DFT results

Compound & Symmetry & System & Theory & Result \\
\hline
quartz (SiO$_{2}$) & P3$_{2}$21, no. 154 & defect pair of an interstitial H atom and Sn at the Si position (H$_\text{i}$–Sn$_\text{Si}$), charge +1, C1 symmetry, atom: the defect's H, with 1 O as neighbours & r2SCAN meta-GGA & on-site IFC along the stiffest principal axis (rest of the lattice fixed) 38.3 eV/Å²; self-force constant along the middle principal axis with the rest of the lattice frozen 5.23 eV/Å²; on-site IFC (softest axis, other atoms fixed) 1.43 eV/Å²; decrease in harmonic zero-point energy on replacing hydrogen with deuterium 88 meV \\
monoclinic HfO2 & P21/c & F on O's site next to interstitial N, charge 0, at a 3-fold site of O, C1 symmetry, atom: the defect's F, with 3 Hf and 6 O as neighbours & r2SCAN meta-GGA & on-site IFC along the stiffest principal axis (rest of the lattice fixed) 15.9 eV/Å²; self-force constant along the middle principal axis with the rest of the lattice frozen 11.1 eV/Å²; on-site IFC (softest axis, other atoms fixed) 5.55 eV/Å² \\
c-Si & - & defect pair of an interstitial O atom and an interstitial N atom (O$_\text{i}$–N$_\text{i}$), charge -1, Cs symmetry, atom: the defect's O, with 2 Si as neighbours & r2SCAN meta-GGA & on-site IFC along the stiffest principal axis (rest of the lattice fixed) 49.2 eV/Å²; self-force constant along the middle principal axis with the rest of the lattice frozen 7.52 eV/Å²; on-site IFC (softest axis, other atoms fixed) 2.62 eV/Å² \\
4H-SiC & P6$_{3}$mc, no. 186 & Al at the C position (Al$_\text{C}$), 4H polytype, charge +4, Cs symmetry, atom: the defect's Al, with 3 C and 5 Si as neighbours & r2SCAN meta-GGA & on-site IFC along the stiffest principal axis (rest of the lattice fixed) 21.3 eV/Å²; self-force constant along the middle principal axis with the rest of the lattice frozen 17.9 eV/Å²; on-site IFC (softest axis, other atoms fixed) 6.84 eV/Å² \\